First-principles data

| Compound | Functional | Total energy change from the initial state [eV] |
|---|---|---|
| Si: silicon with 2 Si removed, in charge state +1, structure 17d414 | r2SCAN meta-GGA | -1.65 |
| HfO2: monoclinic HfO2 with 1 N and 1 H added, structure 05db5f | r2SCAN meta-GGA | -1.37 |